Task: estimate the HISS result for F at the Cl position in a sheet of ZrSe2Cl2 (25% F substitution) (remark: doubtful).
Answer: E_vac − E_CBM 3.89 eV

Q: What does r2SCAN+rVV10 give for La3Co (space group Pnma)?
A: The near-Fermi-level density of states (DOS, window half-width ≈ 0.4 eV) is 1.036 states/eV per atom.

Q: What does r²SCAN give for neutral Ti on the Al site in TiAlN2 (space group No. 122) (simulation box of 32 atoms)?
A: The average outward breathing displacement of the defect's nearest neighbours is 0.122 Å and the maximum host-atom displacement is 0.125 Å.

Q: What does r2SCAN+D3(BJ) give for a (010) slab of Ba2GeO2S2 (space group No. 11) (d_slab = 6.1 Å)?
A: The ionization potential (IP) is 5.59 eV.

Task: estimate the GGA-PBEsol result for neutral Mg on the Sc site (site 1 of 3) in MgSc5Pt4 (space group No. 123) (simulation box of 40 atoms).
Answer: near-Fermi-level density of states (DOS, window half-width ≈ 0.4 eV) 0.694 states/eV per atom

Q: What does GGA-PBEsol give for La at the Gd position (18-fold site) in Gd2Ni12As7 (space group No. 174) (1 of 4 replaced)?
A: The unit cell dimension a is 9.260 Å, the lattice parameter c is 3.820 Å, the ⟨d_NN⟩ (dopant site, 18-fold coordination) is 3.111 Å and the relative variation of the volume per atom is 0.983 %.

Task: estimate the GGA-PBEsol result for BaSrAl4Ge4 (space group Cmmm).
Answer: near-Fermi-level density of states (DOS, window half-width ≈ 0.4 eV) 0.240 states/eV per atom, Γ-point frequency of the computational cell's topmost phonon branch 322.1 1/cm and E_mix (ref. BaAl2Ge2 and SrAl2Ge2, both I4/mmm) 2.308 meV atom⁻¹

Q: What does HSE12s give for a (110) slab of rubidium aluminate (RbAlO2) (space group No. 122) (d_slab = 4.0 Å)?
A: The calculated lowest direct band-gap energy E_dir is 4.099 eV.

Task: estimate the SevenNet-0 (machine-learned potential) result for Hf3Zr2C5 (space group No. 139) (remark: without LO-TO splitting).
Answer: maximum zone-center phonon frequency (no LO-TO splitting) 620 1/cm

Task: estimate the r2SCAN+D4 result for a (001) slab of LaGa3 (space group No. 12) (d_slab = 20.8 Å).
Answer: near-Fermi-level density of states (DOS, window half-width ≈ 0.2 eV) 0.270 states/eV per atom

Q: What does HSE give for Mo at the Sb position in KB2SbO6 (space group No. 148) (1 of 4 replaced)?
A: The unit cell dimension a is 4.924 Å, the lattice parameter c is 18.17 Å, the ⟨d_NN⟩ (dopant site, 6-fold coordination) is 1.943 Å and the relative variation of the volume per atom is 0.163 %.

Q: What does optB88-vdW give for Nb at the Pt position in platinum ditelluride (PtTe2) (space group No. 12) (1 of 12 replaced) (remark: doubtful: it includes the strain energy of another functional's geometry)?
A: The substitution energy is 0.32 eV.

Task: estimate the r2SCAN+rVV10 result for CoPd2Pt2Ni4 (space group No. 44).
Answer: net magnetization 0.75 μB/atom

Task: estimate the HSE06+D3 result for an atomically thin sheet of MgPbBr4 (space group No. 10) (1 ML).
Answer: calculated VBM–CBM gap 3.90 eV

Q: What does GGA-PBEsol give for a neutral Ni-site vacancy (next to 4 Ni and 8 Pt) in Pt4Ni3Ga (space group No. 12) (simulation box of 32 atoms)?
A: The average outward breathing displacement of the defect's nearest neighbours is -0.022 Å and the maximum host-atom displacement is 0.059 Å.

Q: What does r²SCAN give for Mg at the Zr position in AlB2-type zirconium diboride (1 of 8 replaced)?
A: The near-Fermi-level density of states (DOS, window half-width ≈ 0.4 eV) is 0.131 states/eV per atom.

Q: What does SevenNet-0 (machine-learned potential) give for CoNi2Au3Sn6 (space group No. 12)?
A: The bulk modulus is 94 GPa.

Task: estimate the HSE result for a (10-10) slab of Y2CuAl3 (space group No. 194) (d_slab = 9.5 Å) (remark: doubtful: it includes the strain energy of another functional's geometry).
Answer: E_surf 1.32 J/m^2

Task: estimate the r2SCAN+SOC result for HfZr2NbN4 (space group No. 166).
Answer: near-Fermi-level density of states (DOS, window half-width ≈ 0.4 eV) 0.341 states/eV per atom

Task: estimate the r2SCAN+SOC result for La2Ru2Al (space group No. 71).
Answer: near-Fermi-level density of states (DOS, window half-width ≈ 0.2 eV) 0.581 states/eV per atom

Task: estimate the r2SCAN+SOC result for the (010) surface of La3In2Ga2 (space group C2/m) (10.4 Å film).
Answer: near-Fermi-level density of states (DOS, window half-width ≈ 0.2 eV) 0.846 states/eV per atom

Task: estimate the PET-OMat-S+D3(BJ) (machine-learned potential) result for S at the Cl position (3-fold site) in NaAgCl6 (space group No. 2) (1 of 24 replaced).
Answer: substitution energy 2.40 eV

Q: What does HSEsol give for a (11-20) slab of Mg2Zn3S3Te2 (space group No. 160) (d_slab = 6.1 Å)?
A: The calculated VBM–CBM gap is 3.09 eV.

Q: What does rVV10 give for an atomically thin sheet of RhPoAt (space group No. 12) (thickness of 3 layers)?
A: The E_vac − E_CBM is 4.43 eV.